First-principles data

r2SCAN predicts that V6AuAs [Pm-3] has a mean atomic volume of 14.1 Å3/atom.